{"compound": "SrInMoF6", "space_group": "#163", "method": "HSE", "theoretical band gap [eV]": 3.66}